First-principles data

Compound, Space group, Case, Functional, Remark, Result
YNbSi, "P4/nmm, #129", -, DFT (PBEsol), -, volume per atom 20.2 Å³/atom
Ir2ZnGa, "P4/mmm, #123", "neutral vacancy on the Ga sublattice (V_Ga), 32-atom simulation cell", DFT (r2SCAN), -, density of states N(E) averaged over approximately EF ± 0.4 eV 0.433 states/eV per atom
double perovskite Sr2CoNbO6, "Fm-3m, #225", "La replacing Sr (La_Sr), 1 in every 8 substituted", hybrid DFT (HSE06), -, maximum site-projected spin moment 2.317 μB
(101) PdSe surface, "P42/mmc, #131", 6.3-Å-thick slab, MACE-MPA-0 (machine-learned potential), -, specific surface energy 0.49 J m⁻²
FeCuO, P4/nmm, "(110) surface, 8.0 Å film", DFT (r2SCAN), not the ground state, work function Φ 4.19 eV
(11-20) LiInSe2 surface, "R-3m, #166", 11.7-Å-thick slab, hybrid DFT (HSE06), -, ionization potential (IP) 5.96 eV
(111) L1₂-ordered Pd3Ag surface, -, 11.3-Å-thick slab, r2SCAN+SOC, -, work function Φ 5.05 eV
(11-20) Ti4GaAlN2 surface, "P-6m2, #187", 5.9-Å-thick slab, DFT (r2SCAN), -, mean nearest-neighbor separation 2.159 Å; height difference between the highest and lowest nuclei in the film 4.449 Å; shortest interatomic contact 1.930 Å
HfTi2Te6, -, 2D slab, HSEsol, -, work function Φ 4.86 eV
CaNiIn2, "Cmcm, #63", -, DFT (PBEsol), -, density of states N(E) averaged over approximately EF ± 0.2 eV 0.456 states/eV per atom
KZnP, "P63/mmc, #194", -, hybrid DFT (HSE06), -, E_form -0.51 eV/atom
(0001) CaAu3Zn3 surface, "P63/m, #176", 8.4-Å-thick slab, DFT (r2SCAN), -, density of states N(E) averaged over approximately EF ± 0.2 eV 0.369 states/eV per atom
Mg3CdZn4S8, "P3m1, #156", "Li replacing Mg (Li_Mg) (site 1 of 3), 1 in every 9 substituted", SOGGA, doubtful: it includes the strain energy of another functional's geometry, substitutional energy 1.95 eV
HfZr2TaSe8, "C2/m, #12", "Sb replacing Se (Sb_Se) (site 4 of 4), 1 in every 16 substituted", r2SCAN+D3(BJ), -, density of states N(E) averaged over approximately EF ± 0.4 eV 0.341 states/eV per atom
(100) Ru4Ni3 surface, "C2/m, #12", 8.5-Å-thick slab, DFT (r2SCAN), -, density of states N(E) averaged over approximately EF ± 0.2 eV 1.355 states/eV per atom
(10-10) Mn2ZnC surface, "P63/mmc, #194", 4.9-Å-thick slab, DFT (r2SCAN), -, density of states N(E) averaged over approximately EF ± 0.2 eV 0.568 states/eV per atom; maximum site-projected spin moment 3.131 μB
TaNbW4Mo10, "P4/mmm, #123", -, DFT (PBEsol), -, volume per atom 15.6 Å³/atom
(110) Zr2Ni2In surface, "Cmmm, #65", 11.3-Å-thick slab, WC, -, theoretical energy band gap 0.00 eV
GaAlAsSb, "Pmc21, #26", -, GLLB-SC, -, theoretical direct band gap 0.559 eV
(010) SrPdNiAl5 surface, "Imm2, #44", 10.8-Å-thick slab, DFT (r2SCAN), -, density of states N(E) averaged over approximately EF ± 0.2 eV 0.497 states/eV per atom
MoCS, "Cmc21, #36", "P replacing S (P_S), 1 in every 12 substituted", BLYP, -, density of states N(E) averaged over approximately EF ± 0.4 eV 0.261 states/eV per atom
Ga7AlP2Sb6, "Cm, #8", "Ge replacing Ga (Ge_Ga) (site 4 of 7), 1 in every 21 substituted", DFT (r2SCAN), "doubtful: the moment doesn't fit the electron count, so bands are partly filled on this k-mesh", net μ_spin per cell 0.814 μB; maximum site-projected spin moment 0.105 μB
(110) Heusler ScPt2In surface, -, 11.5-Å-thick slab, hybrid DFT (HSE06), -, theoretical energy band gap 0.00 eV
TaRuCoZn, F-43m, "neutral Ru vacancy, 32-atom cell", HISS, -, density of states N(E) averaged over approximately EF ± 0.4 eV 0.214 states/eV per atom